Computed values

formula  space group  system  theory  remark  result
CoPd2Ni5  Immm  (001) surface, 22.5 Å film  r2SCAN+rVV10  doubtful: it includes the strain energy of another functional's geometry  specific surface energy 2.51 J m⁻²
ordered NiSe₁.₅S₀.₅  -  neutral sulfur vacancy (V_S) in a sheet, 36-atom cell, from the pure elements  r2SCAN  -  E_form 0.97 eV
BaO₃  Aea2, no. 41  (010)-oriented surface, 10.7 Å film  HSE06  -  computed minimum vertical band gap 4.302 eV
InGa₃Al₂As₆  P1, no. 1  tin-for-arsenic substitution (Sn_As) (site 6 of 6), 1 in 12  r2SCAN  -  substitutional energy 2.42 eV
CaLa₂CSn  P2/m, no. 10  gallium-for-tin substitution (Ga_Sn), 1 in 6  r2SCAN  -  substitutional energy 1.52 eV
Ta₂C  P3̄1m, no. 162  -  vdW-DF3-opt1  -  D(E) averaged from about 0.2 eV below to about 0.2 eV above EF 0.361 states/eV per atom
PtNi₂Sn₄  R3̄m, no. 166  neutral tin self-interstitial (Snᵢ), 28-atom cell, from the pure elements  HSE06  doubtful: it includes the strain energy of another functional's geometry  E_form 2.07 eV
SiP₂O₇  P2₁/c, no. 14  bismuth-for-silicon substitution (Bi_Si), 1 in 4  r2SCAN  -  a 4.421 Å; unit-cell parameter b 7.342 Å; c 6.443 Å; avg. dopant–NN distance (6 neighbors) 2.148 Å; change in cell volume per atom 7.895 %
Mg6IrPd2  P-3m1  neutral Mg vacancy (next to 3 Ir, 7 Mg and 4 Pd), 36-atom cell, from the pure elements  AM05  doubtful: it includes the strain energy of another functional's geometry  E_form 0.13 eV
Zr₃Ga₇  C2/m, no. 12  (100)-oriented surface, 15.0 Å film  PBEsol  -  D(E) averaged from about 0.2 eV below to about 0.2 eV above EF 0.410 states/eV per atom
PbSnSe2  P4/nmm  (101) surface, 8.0 Å film  LDA  doubtful: it includes the strain energy of another functional's geometry  specific surface energy 0.45 J m⁻²
anti-ThCr2Si2-type La₂BiO₂  -  palladium-for-bismuth substitution (Pd_Bi), 1 in 5  HSE06  -  D(E) averaged from about 0.4 eV below to about 0.4 eV above EF 0.114 states/eV per atom